Simulation summary

* freestanding ZrO2 membrane with (001) faces and 5 cation layers, derived from the antipolar orthorhombic Pbca polymorph, pristine surface, indexed using lattice parameters 10.1, 5.3 and 5.1 Å: r²SCAN on r²SCAN+rVV10 geometries (remark: not checked against measurements) surface energy (mean of both faces) 1.78 J/m², energy relative to the bulk monoclinic (P21/c) phase 629.7 meV per cation, energy of the crystal that it was cut from relative to the bulk monoclinic (P21/c) phase 39.8 meV per cation, magnitude of the difference between its faces' vacuum levels 0.00 eV
* a free-standing (011) film of 6 cation layers cut from polar orthorhombic (Pca21) HfO2, polar axis c, with 1 × (F⁻ added on the positive face and O replaced by F on the negative face) per 37 Å² cell: LDA on r²SCAN+rVV10 geometries (remark: not checked against measurements) surface energy (mean of both faces, relative to the crystal and free HF and H2O at 0 K) 1.14 J/m², energy relative to the bulk monoclinic (P21/c) phase and free HF and H2O at 0 K 489.9 meV per cation, energy of the crystal that it was cut from relative to the bulk monoclinic (P21/c) phase 48.6 meV per cation, energy change from the bare film (per pair of charges put on the faces, taking up HF and giving off H2O, negative if favorable) -4.396 eV, vacuum level at the polarization's positive face minus that at its negative face 1.80 eV
* a free-standing (100) film of 10 cation layers cut from tetragonal (P42/nmc) Hf0.5Zr0.5O2, indexed on a 3.6 × 3.6 × 5.2 Å cell, Hf and Zr in alternate planes, bare: r²SCAN on r²SCAN+rVV10 geometries (remark: not checked against measurements; it may have no barrier to the lower form; only metastable) surface energy (mean of both faces) 1.65 J/m², energy relative to the bulk monoclinic (P21/c) phase 494.7 meV per cation, magnitude of the difference between its faces' vacuum levels 0.00 eV
* (101) Ni2Si surface (No. 62), outer planes as cut: Si/Ni/Ni/Ni at depths of 0.0/0.3/0.6/0.7 Å, axes: 5.0 × 3.7 × 7.0 Å: optB88-vdW//rev-vdW-DF2 (remark: not checked against measurements) surface energy 1.88 J/m²
* (0001) Al3Ni2 surface (No. 164), outer planes as cut: Ni/Al/Al/Ni at depths of 0.0/1.0/2.4/3.5 Å, axes: 4.0 × 4.0 × 4.9 Å: r²SCAN+rVV10//rev-vdW-DF2 (remark: not checked against measurements) surface energy (at mid-range chemical potentials) 3.56 J/m²
* unsupported (001) thin film of I41/amd anatase TiO2 with a thickness of 10 metal-atom layers, clean slab: LDA on r²SCAN+rVV10 geometries (remark: not checked against measurements) surface energy (mean of both faces) 1.32 J/m², magnitude of the difference between its faces' vacuum levels 0.01 eV
* (103) Pt2Si surface (No. 139), outer planes as cut: Si/Pt/Pt/Si at depths of 0.0/0.4/1.3/1.8 Å, axes: 4.0 × 4.0 × 6.0 Å: RPBE//rev-vdW-DF2 (remark: not checked against measurements) surface energy (at mid-range chemical potentials) 1.46 J/m²
* (110) AlIr surface (No. 221): optB88-vdW//rev-vdW-DF2 (remark: not checked against measurements) surface energy 1.79 J/m²